First-principles data

## Hf2Si2O5N2 with an amorphous structure, one Ar atom, solute at rest in its lowest-energy site in one amorphous cell, centred 3.1 Å from the nearest atom of the solute-free host, minimum solute–host separation r(Ar–O) = 3.12 Å
r2SCAN+rVV10 results
remark: a learned potential made the glass
harmonic wavenumber of the guest with the glass held still (highest mode): 110 cm-1
harmonic wavenumber of the guest with the glass held still (2nd highest mode): 70 cm-1
harmonic wavenumber of the guest with the glass held still (3rd highest mode): 50 cm-1

## P-doped layered hexagonal Al0.67Sc0.33N, held flat, with P on 2.08% of anion sites, zero external stress, random alloy modelled by one Al32Sc16PN47 SQS
r2SCAN+rVV10 results
volume per cation site: 22.18 Å³
c/a ratio: 1.262

## rock-salt lead selenide, As(i)
r2SCAN+rVV10 with HSE06 band edges results
remark: a lower state may be missing; spin-orbit coupling matters here, and is left out; this method missed its lab check
transition level above valence band (+1/-1): 0.40 eV
transition level below conduction band (+1/-1): 0.32 eV

## hydroxylated (0001) slab of hexagonal La2O3 (OH coverage: 10.0 nm⁻²), Cl atom (in Cl5Si2; bonded to Si; accepting an H bond from O; one of 4 alike) of the adsorbed product of the step O-H* + Si2Cl6 → O-Si(SiCl3)Cl2* + HCl (SiCl3 = trichlorosilyl), adsorption density 0.83 nm⁻²
r2SCAN ΔSCF on r2SCAN+rVV10 geometries results
remark: not checked against measurements; one of several forms of this termination; the surface is metastable, as it has a lower form; the product may have lower forms
initial-state part of the Cl 2p3/2 shift (relative to Cl bonded to Si in gaseous Si2Cl6): -2.30 eV

## gallium antimonide (GaSb), Sn(Sb), defects of charge -1, ignoring scattering from mobile carriers
PBEsol (partly with r2SCAN force constants) + T-matrix and Boltzmann transport results
remark: the same calculation in r2SCAN missed its lab check on dopants that give free carriers; the defect's scattering is probably a little low; the host's gap nearly or wholly closes in this functional
threshold defect concentration (lowering the lattice thermal conductivity at 300 K by 10%): 6.9e+19 cm⁻³

## α-Al2O3(0001) hydroxylated to 15.3 bridging OH/nm², reaction O-H* + Sn(tBu)(NMe2)3 → O-Sn(tBu)(NMe2)2* + HNMe2 (first ligand exchange), cell area 1.37 nm²
HSE06-D3(BJ)//r2SCAN+rVV10 results
remark: not checked against measurements; other bonds change too
reaction energy (from the separated reactants to the separated products): -1.29 eV

## the intermediate in the aqueous oxidation of the Si-C bond of Si(OH)2F-CH3 (a cluster model of a low-k organosilicate) by H2O2 with F⁻, 3 further explicit waters, etchant at 1 mol/L, its parts already together, multistep oxidation; at this point: adduct
ωB97M-V/SMD//B3LYP-D4 results
Si-C Wiberg bond order (bond to the leaving group): 0.76
intrinsic atomic orbital charge on the central Si: 1.81 e
intrinsic atomic orbital charge on the leaving C: -0.93 e

## diplatinum silicide (Pt2Si) in I4/mmm, No. 139, free-standing wire, 0.92 nm across and running along [110],, 24-atom Pt16Si8 repeat unit, axial transport at 300 K
RPBE on rescaled r2SCAN geometries results
remark: not checked against measurements
ballistic conductance (Fermi level shifted by -0.2 eV): 3.67 G₀
ballistic conductance (Fermi level shifted by -0.1 eV): 2.55 G₀
ballistic conductance (Fermi level shifted by +0.1 eV): 3.09 G₀
ballistic conductance (Fermi level shifted by +0.2 eV): 3.99 G₀

## (111)-oriented silicon in which every top surface atom carries one H atom, etch step (*Si)3Si(CH3) + HF(g) → (*Si)2SiF(CH3) + *SiH (HF breaking the Si-Si back bond), cell area 1.15 nm²
r2SCAN+rVV10 results
Si-F distance at the transition state (a bond that the reaction forms): 2.09 Å
Si-H distance at the transition state (a bond that the reaction forms): 1.66 Å
F-H distance at the transition state (a bond that the reaction breaks): 1.38 Å
Si-Si distance at the transition state (a bond that the reaction breaks): 2.72 Å
lower bound on the transition state's imaginary frequency: 737 cm-1

## gas-phase silylation Ta((CH3)3CN)(N(CH3)2)3 + SiH2Cl2 → Ta((CH3)3CN)(N(CH3)2)2(SiHCl2) + HN(CH3)2
r2SCAN-D4//ωB97X-D3(BJ) results
remark: not checked against measurements
activation enthalpy at 298 K (from separated reactants, singlet path): 77.4 kJ/mol

## tungsten substituted for scandium at the coincidence-site-lattice (CSL) interface of Al3Sc(111) and Ti(0001), 0.87 nm² of interface per solute atom, supercell with 1:4 surface cells, rotation angle 0°, in-plane strains in Ti of -1.6% and -1.6%
r2SCAN results
remark: not checked against measurements; an idealized interface, with no sites tried inside the Ti; the conductor would break within itself first
free-surface segregation energy from a substitutional site in bulk Al3Sc (negative if bound) (solute on the Ti fracture surface): 3.06 eV

## germanium (Ge), P(Ge)–C(Ge) center, total magnetic moment 0 μB for q = +1 and 1 μB for q = 0
HISS results
remark: a lower electronic state was found; the pair isn't bound at some charges; one vibration describes it poorly; from an extrapolated curve; such values missed their lab check
Huang Rhys factor (charge 0, from the geometry of charge +1): 50

## one Ar atom on free-standing monolayer 1H-WSe2 with two Se vacancies, one in each face and as close as they can be
r2SCAN+rVV10 results
remark: bonds of the sheet break open; new bonds form within the sheet
zero-point correction to the energy relative to the free gas (at the transition state for passing through): 0.025 eV

## amorphous ternary oxide containing indium and gallium in a mole ratio of 1 to 1, O atom (bonded to 1 In and 2 Ga; 2.96 Å from the defect) at an O vacancy holding one H (charge -1; as H on metal; the missing O was bonded to 3 In and 1 Ga; nearest metals Ga at 1.9 Å, In at 2.4 Å, In at 2.6 Å, In at 2.7 Å and In at 3.1 Å)
HSE06 on r2SCAN geometries results
remark: such values missed their lab check; a learned potential made the glass; it may ionize in a larger cell; metals trap two of the electrons, and in HSE06 such forms are almost never as stable as charge +1; includes a lasting rearrangement of the glass
quadrupole coupling C_Q of ¹⁷O: 4.81 MHz

## Si3Ge (P-4m2) with In on 3.12% of the Ge sites (3.8×10²⁰ cm⁻³), ordered alloy, periodic array of neutral dopants, at the undoped r2SCAN lattice, no spin-orbit coupling
TASK on r2SCAN geometries results
remark: not checked against measurements
energy of the conduction valley at 0.33 of the way from Γ to Z relative to the band edge (undoped host): 0.254 eV
change on doping in the energy of the conduction valley at 0.33 of the way from Γ to Z relative to the band edge: 0.000 eV

## amorphous In-Zn oxide (In:Zn = 5:1), O atom (of a hydroxyl; neighbours In at 2.18 Å (which has 6 O), In at 2.19 Å (5 O), In at 2.32 Å (6 O); H at 0.983 Å; 0.98 Å from the defect) at interstitial H (charge +1; as a hydroxyl; nearest metals Zn at 2.3 Å, In at 2.4 Å, In at 2.4 Å, In at 2.6 Å and In at 3.7 Å)
LAK ΔSCF on r2SCAN geometries results
remark: a learned potential made the glass; without the cell's charged background, about 0.2 eV higher per unit of positive charge
core-level O 1s binding-energy shift (relative to its element's mean in the defect-free film): 1.73 eV

## Pt(111) (clean surface), ordered monolayer of the phosphonic acid C4H11O3P (R-PO(OH)2 → RPO3H* + ½ H2, R = butyl)
BEEF-vdW on rev-vdW-DF2 geometries results
remark: not checked against measurements; a small difference, which magnifies errors; at one density or more, includes a rearrangement of the surface
reaction energy per added molecule (on going from 4.28 to 5.00 per nm², negative if favourable): 0.1 eV

## C interstitial near the polar-face interfaces of SiO2 on 4H-SiC, model 3, 0.9 Å into the amorphous SiO2 from interface 1, the Si face, (0001), of 4H-SiC against SiO2, bonded to 1 C + 1 H at charge +2, bonded to 1 C + 1 H + 1 Si at charge -2
HSE06 results
remark: one site in one model; one charge is only metastable; the defect moves or rebonds away from this site; this method missed its lab check
transition level above valence band of amorphous SiO2 (-1/-2): 6.36 eV
transition level below conduction band of amorphous SiO2 (-1/-2): 1.11 eV

## monoclinic hafnium oxide, Nb(Hf)–Ca(Hf) center, most stable configuration of each charge state
r2SCAN results
remark: the pair may not be bound; not checked against measurements
relaxation volume (charge -3, Fermi level at the valence band top): 13.5 Å³
relaxation volume (charge -3, Fermi level at the conduction band bottom): 10.9 Å³

## gas-phase ion-pair formation e⁻ + TeMe(OSiMe3) → TeMe⁻ + OSiMe3⁺ (rearranged) + e⁻
ωB97M-V//ωB97X-D3(BJ) results
remark: not checked against measurements
thermochemical threshold energy at 0 K: 7.05 eV

## cubic yttrium oxide in Ia-3, No. 206, V(Y)–Hf(Y) center, charge -1, spin 1/2, on the Y site with 6 O at a mean 2.28 Å and the Y site with 6 O at a mean 2.28 Å, about C1 symmetry, nucleus: O with 3 Y at 2.28 to 2.40 Å, with the most spin
HSE06 results
remark: this charge is never the stable one
principal ¹⁷O hyperfine value (smallest in size): 85.2 MHz
principal ¹⁷O hyperfine value (middle in size): 86.3 MHz
principal ¹⁷O hyperfine value (largest in size): -293 MHz
core-polarization part of the isotropic ¹⁷O hyperfine coupling: 107 MHz

## 4H-silicon carbide in P63mc, No. 186, Rh(Si), 4H polytype, charge -2, spin 3/2, on the hexagonal site of Si, about C3v symmetry, nucleus: C with 3 Si at 1.82 Å and 1 Rh at 2.09 Å, 2.09 Å from the atom with the most spin
r2SCAN on HSE06 geometries results
remark: in a test radical the isotropic part was over 25% off the all-electron value
isotropic ¹³C hyperfine coupling a: 10.1 MHz
axial ¹³C hyperfine coupling b (A∥ = a + 2b): 4.09 MHz

## Rh at the Σ11 (332)[1-10] symmetric tilt grain boundary in bcc Mo, one solute atom per 0.93 nm²
r2SCAN results
remark: this method missed its lab check
segregation energy from a substitutional site in bulk Mo (negative if bound) (most stable site): -1.63 eV

## aluminum arsenide (AlAs), H(i)–V(As) center, charge -2, atom: Al with 1 H at 1.84 Å, 2 Al at 2.66 to 2.67 Å and 3 As at 2.67 to 2.92 Å, part of the defect
PBEsol ΔSCF on r2SCAN geometries results
remark: such values missed their lab check, which had only other elements; one k-point can split like atoms by about 0.3 eV
core-level Al 2p binding-energy shift (relative to the perfect crystal): -1.01 eV

## amorphous In-Ga oxide (In:Ga = 1:2), O atom (neighbours Ga at 1.86 Å (which has 4 O), Ga at 1.87 Å (4 O), In at 2.29 Å (5 O)), defect-free, quenched sample 5, 1 eV broadening, energy scale calibrated to ZnO's measured peak
LAK with a full core hole on r2SCAN geometries results
remark: such values missed their lab check; a learned potential made the glass
onset of the O K-edge absorption (where the cross-section reaches 0.25 Mb): 531.95 eV
centroid of the O K-edge absorption (over 528 to 548 eV): 538.53 eV
peak energy of the O K-edge absorption (1st of 3 peaks): 533.5 eV
peak energy of the O K-edge absorption (2nd of 3 peaks): 537.1 eV
peak energy of the O K-edge absorption (3rd of 3 peaks): 540.1 eV

## amorphous 2:1:2 indium-gallium-zinc oxide, O atom (bonded to 1 In, 2 Ga and 1 Zn; 2.68 Å from the defect) at interstitial H (charge -1; as H on metal; nearest metals Zn at 1.7 Å, Zn at 1.8 Å, In at 3.0 Å, Ga at 3.0 Å and In at 3.2 Å)
LAK on r2SCAN geometries results
remark: such values missed their lab check; a learned potential made the glass; usually not the lowest form at this charge
quadrupole coupling C_Q of ¹⁷O: -2.07 MHz

## amorphous 3:2:1 indium-gallium-zinc oxide, O atom (bonded to 1 In, 1 Ga and 2 Zn at 1.87 to 2.10 Å), pristine structure from quench run 8
r2SCAN with semicore states results
remark: such values missed their lab check; a learned potential made the glass
quadrupole coupling C_Q of ¹⁷O: 1.41 MHz

## gallium nitride (GaN), N(i)–As(N) center, total magnetic moment 0 μB for q = +1 and 1 μB for q = 0, metastable configuration at q = +1
r2SCAN results
remark: the pair isn't bound at some charges; such barriers missed their lab check, and real ones can be far lower
classical capture barrier from the configuration-coordinate curves (electron capture at charge +1): 0.46 eV
Marcus capture barrier (electron capture at charge +1): 0.54 eV
classical capture barrier from the configuration-coordinate curves (hole capture at charge 0): 0.24 eV
Marcus capture barrier (hole capture at charge 0): 0.20 eV

## low-cristobalite SiO2 (101) facet terminated by single silanols at 4.9/nm², Cu atom (in C5H7CuO2; bonded to 2 O, and to O of the surface) of the adsorbed product of the step O-H* + Cu(acac)2 → O-Cu(acac)* + Hacac, adsorption density 0.61 nm⁻²
r2SCAN+rVV10 results
remark: the product may have lower forms
shortest bond length Cu-O: 1.85 Å
longest bond length Cu-O: 1.89 Å
bond length Cu-O (to the surface): 1.79 Å
height above the adsorbate-free surface's top heavy atom: 1.1 Å

## amorphous ternary oxide containing indium and zinc in a mole ratio of 1 to 2, O atom (bonded to 2 In and 2 Zn at 1.95 to 2.21 Å), pristine structure from quench run 3
LAK on r2SCAN geometries results
remark: such values missed their lab check; a learned potential made the glass
quadrupole coupling C_Q of ¹⁷O: -1.38 MHz

## O vacancy near the SiO2/polar-Al0.25Ga0.75N interfaces, SiO2/Al0.25Ga0.75N interface #2 (N-polar, (000-1)), 2.7 Å on the amorphous SiO2 side, bonded to 2 Si, E_F at the valence-band top of Al0.25Ga0.75N, O2 molecules as reference
r2SCAN results
remark: one site in one model; not converged with the cell's size; not checked against measurements
formation energy (charge +1): 3.87 eV

## adsorbate-free Al (111) facet, Pt atom (in C3H9Pt; bonded to 3 C, and to 4 Al of the surface) of reacted Pt(MeCp)Me3 (split into C3H9Pt (on Al) and C6H7 (on Al)), adsorption density 0.91 nm⁻²
r2SCAN on r2SCAN+rVV10 geometries results
remark: other products may be lower
Bader charge of Pt (ground state): -1.54 e
Bader charge of Pt (with the core hole, counting its charge): -1.34 e
adsorbate's gain of Bader electrons with the core hole (which overstates the charge transfer): 0.69